According to HSE06, V5Mo [P-3m1] (biaxial ε∥ = -1.2%, (0001) plane) has a theoretical band gap of 0.00 eV. According to MACE-MPA-0 (machine-learned potential), Mo5Cu [P4/mmm] has a volume of 15.3 Å³/atom.